## 3C-GaP, phosphorus–gallium divacancy (V_P–V_Ga), most stable geometry for each charge state
DD-r2SCAN results
remark: not checked against measurements
lowest principal value of the elastic dipole (positive if it expands the crystal) (charge -2, Fermi level at the valence band top): -18.2 eV
middle principal value of the elastic dipole (positive if it expands the crystal) (charge -2, Fermi level at the valence band top): -9.1 eV
highest principal value of the elastic dipole (positive if it expands the crystal) (charge -2, Fermi level at the valence band top): -8.3 eV

## monoclinic ZrO₂, hydrogen-fluorine pair (Hᵢ–Fᵢ), most stable geometry for each charge state
HSE06 results
remark: not checked against measurements
lowest principal value of the elastic dipole (positive if it expands the crystal) (charge 0): -0.1 eV
middle principal value of the elastic dipole (positive if it expands the crystal) (charge 0): 7.4 eV
highest principal value of the elastic dipole (positive if it expands the crystal) (charge 0): 8.0 eV

## wurtzite AlN (space group P6₃mc, No. 186), aluminum self-interstitial (Alᵢ), most stable geometry for each charge state
HSE06 results
remark: not checked against measurements
lowest principal value of the elastic dipole (positive if it expands the crystal) (charge +3, Fermi level at the valence band top): 2.6 eV
middle principal value of the elastic dipole (positive if it expands the crystal) (charge +3, Fermi level at the valence band top): 4.7 eV
highest principal value of the elastic dipole (positive if it expands the crystal) (charge +3, Fermi level at the valence band top): 26.7 eV

## MgO (space group Fm-3m, No. 225), vacancy-chlorine pair (V_O–Cl_O), in the most stable geometry along its diffusion pathway
HSE06 results
remark: a rival form or path lies close; not checked against measurements
lowest principal value of the elastic dipole (positive if it expands the crystal) (charge +1, Fermi level at the valence band top): 14.0 eV
middle principal value of the elastic dipole (positive if it expands the crystal) (charge +1, Fermi level at the valence band top): 17.1 eV
highest principal value of the elastic dipole (positive if it expands the crystal) (charge +1, Fermi level at the valence band top): 17.1 eV

## 4H-SiC (space group P6₃mc, No. 186), beryllium dopant on a silicon site (Be_Si), most stable geometry for each charge state
HSE06 results
remark: the spin is unsure; not checked against measurements
lowest principal value of the elastic dipole (positive if it expands the crystal) (charge 0): -3.3 eV
middle principal value of the elastic dipole (positive if it expands the crystal) (charge 0): -1.8 eV
highest principal value of the elastic dipole (positive if it expands the crystal) (charge 0): 3.2 eV

## α-quartz SiO₂, interstitial lithium (Liᵢ), most stable geometry for each charge state
DD-r2SCAN results
remark: not checked against measurements
lowest principal value of the elastic dipole (positive if it expands the crystal) (charge +1, Fermi level at the valence band top): -0.2 eV
middle principal value of the elastic dipole (positive if it expands the crystal) (charge +1, Fermi level at the valence band top): 0.9 eV
highest principal value of the elastic dipole (positive if it expands the crystal) (charge +1, Fermi level at the valence band top): 1.9 eV

## alpha-Ge, interstitial hydrogen (Hᵢ), in the most stable geometry along its diffusion pathway
PBEsol results
remark: the same calculation in r2SCAN missed its lab check
lowest principal value of the elastic dipole (positive if it expands the crystal) (charge +1, Fermi level at the valence band top): 4.3 eV
middle principal value of the elastic dipole (positive if it expands the crystal) (charge +1, Fermi level at the valence band top): 4.3 eV
highest principal value of the elastic dipole (positive if it expands the crystal) (charge +1, Fermi level at the valence band top): 7.9 eV

## zinc-blende AlAs (space group F-43m), O on As's site, in its lowest form at each charge
r2SCAN results
remark: not checked against measurements
lowest principal value of the elastic dipole (positive if it expands the crystal) (charge +1, Fermi level at the valence band top): -13.4 eV
middle principal value of the elastic dipole (positive if it expands the crystal) (charge +1, Fermi level at the valence band top): -13.4 eV
highest principal value of the elastic dipole (positive if it expands the crystal) (charge +1, Fermi level at the valence band top): -0.8 eV

## monoclinic HfO2 (space group P21/c), Tc on Hf's site, in its lowest form at each charge
DD-r2SCAN results
remark: the supercell may bias an open shell's anisotropy; not checked against measurements
lowest principal value of the elastic dipole (positive if it expands the crystal) (charge -1, Fermi level at the valence band top): -5.0 eV
middle principal value of the elastic dipole (positive if it expands the crystal) (charge -1, Fermi level at the valence band top): 2.3 eV
highest principal value of the elastic dipole (positive if it expands the crystal) (charge -1, Fermi level at the valence band top): 6.1 eV

## diamond cubic Si, manganese on a lattice site (Mn_Si), most stable geometry for each charge state
DD-r2SCAN results
lowest principal value of the elastic dipole (positive if it expands the crystal) (charge -1, Fermi level at the valence band top): -1.8 eV
middle principal value of the elastic dipole (positive if it expands the crystal) (charge -1, Fermi level at the valence band top): 5.3 eV
highest principal value of the elastic dipole (positive if it expands the crystal) (charge -1, Fermi level at the valence band top): 5.3 eV

## beta-Ga2O3 (space group C2/m), F on O's site next to N on O's site, in its lowest form at each charge
DD-r2SCAN results
remark: the supercell may bias an open shell's anisotropy; not checked against measurements
lowest principal value of the elastic dipole (positive if it expands the crystal) (charge +1, Fermi level at the valence band top): 2.9 eV
middle principal value of the elastic dipole (positive if it expands the crystal) (charge +1, Fermi level at the valence band top): 3.7 eV
highest principal value of the elastic dipole (positive if it expands the crystal) (charge +1, Fermi level at the valence band top): 6.8 eV

## zinc-blende GaAs (space group F-43m), As on Ga's site next to O on As's site, in its lowest form at each charge
r2SCAN results
lowest principal value of the elastic dipole (positive if it expands the crystal) (charge +1, Fermi level at the valence band top): -13.3 eV
middle principal value of the elastic dipole (positive if it expands the crystal) (charge +1, Fermi level at the valence band top): -13.3 eV
highest principal value of the elastic dipole (positive if it expands the crystal) (charge +1, Fermi level at the valence band top): 5.9 eV